Calculated properties

[HSE06] In6GaSb2As5 (space group R3m): computed bandgap = 0.00 eV